KAgH2 in I4/mcm was studied in a fit to the RPA's screening (on r2SCAN's bands), where its inverse screening length equals 1.18 Å⁻¹.
Within a fit to the RPA's screening (on r2SCAN's bands), NaAgI2 in Cmmm, no. 65 is found to have an inverse screening length of 1.17 Å⁻¹.
Within a fit to the RPA's screening (on r2SCAN's bands), ordered Mg0.5Zn0.5BeSe2 in I-4, no. 82 is found to have an inverse screening length of 1.22 Å⁻¹.
RaSr2SeBr4 in I4/mcm, no. 140 was studied in a fit to the RPA's screening (on r2SCAN's bands), where its inverse screening length equals 1.24 Å⁻¹.
calcite-type AlBO3 in R-3c, no. 167 was studied in a fit to the RPA's screening (on r2SCAN's bands), where its inverse screening length equals 1.56 Å⁻¹.
Within a fit to the RPA's screening (on r2SCAN's bands), orthorhombic HgO is found to have an inverse screening length of 1.35 Å⁻¹.
Na2TeI6 in R-3, no. 148 was studied in a fit to the RPA's screening (on r2SCAN's bands), where its inverse screening length equals 1.10 Å⁻¹.
Within a fit to the RPA's screening (on r2SCAN's bands), Sr2H3(NH2) in Imm2, no. 44 is found to have an inverse screening length of 1.13 Å⁻¹.
calomel (HgCl) was studied in a fit to the RPA's screening (on r2SCAN's bands), where its inverse screening length equals 1.24 Å⁻¹.
Within a fit to the RPA's screening (on r2SCAN's bands), Na5AuAs2 in R-3m, no. 166 is found to have an inverse screening length of 1.06 Å⁻¹.
Within a fit to the RPA's screening (on r2SCAN's bands), Cs2KBiBr6 in P-3m1, no. 164 is found to have an inverse screening length of 1.13 Å⁻¹.
Within a fit to the RPA's screening (on r2SCAN's bands), BaAlBO4 in Pna21 is found to have an inverse screening length of 1.41 Å⁻¹.
Within a fit to the RPA's screening (on r2SCAN's bands), Sr2Mg3H10 in C2/m, no. 12 is found to have an inverse screening length of 1.21 Å⁻¹.
Na3As-type Li3P was studied in a fit to the RPA's screening (on r2SCAN's bands), where its inverse screening length equals 1.13 Å⁻¹.
Within a fit to the RPA's screening (on r2SCAN's bands), CsSrTeCl in P4/nmm, no. 129 is found to have an inverse screening length of 1.16 Å⁻¹.
Within a fit to the RPA's screening (on r2SCAN's bands), ThTiO4 in I4_1/a, no. 88 is found to have an inverse screening length of 1.43 Å⁻¹.
K3MgH5 in I4/mcm, no. 140 was studied in a fit to the RPA's screening (on r2SCAN's bands), where its inverse screening length equals 1.16 Å⁻¹.
Within a fit to the RPA's screening (on r2SCAN's bands), RbCdSb in P6_3/mmc, no. 194 is found to have an inverse screening length of 1.07 Å⁻¹.
Within a fit to the RPA's screening (on r2SCAN's bands), Rb2NaBiBr6 in Fm-3m, no. 225 is found to have an inverse screening length of 1.13 Å⁻¹.
PCl3 in P-1, no. 2 was studied in a fit to the RPA's screening (on r2SCAN's bands), where its inverse screening length equals 1.26 Å⁻¹.
LiPO3 in C2/c, no. 15 was studied in a fit to the RPA's screening (on r2SCAN's bands), where its inverse screening length equals 1.44 Å⁻¹.
Within a fit to the RPA's screening (on r2SCAN's bands), Ca3LaSbTe3 in Pmma, no. 51 is found to have an inverse screening length of 1.17 Å⁻¹.
In2Se3 in R3m was studied in a fit to the RPA's screening (on r2SCAN's bands), where its inverse screening length equals 1.19 Å⁻¹.
Within a fit to the RPA's screening (on r2SCAN's bands), CsYSiS4 in P2_12_12_1, no. 19 is found to have an inverse screening length of 1.24 Å⁻¹.